Simulation summary

At the r2SCAN with spin–orbit coupling level, hole transport in La<sub>2</sub>Si<sub>2</sub>O<sub>7</sub> (lanthanum disilicate) [P2<sub>1</sub>/c] shows a thermopower at 900 K for a doping level of 1e+18 cm⁻³ of 847 μV/K, a thermopower at 900 K for a doping level of 1e+19 cm⁻³ of 649 μV/K, a thermopower at 900 K for a doping level of 1e+20 cm⁻³ of 451 μV/K and a thermopower at 900 K for a doping level of 1e+21 cm⁻³ of 259 μV/K.